Ca2Rh3P2 in C2/m by r²SCAN -> minimum rhodium–phosphorus bond distance d_min 2.31 Å, minimum calcium–phosphorus bond distance d_min 2.88 Å
As2BaSb in C2/m by r2SCAN+rVV10 -> first-neighbor distance r(As–As) 2.46 Å, minimum antimony–arsenic bond distance d_min 2.64 Å, minimum barium–arsenic bond distance d_min 3.30 Å